DFT results

* AuSbCl2I2 in P3m1: PBE+D3(BJ) V/N 29.4 Å^3/atom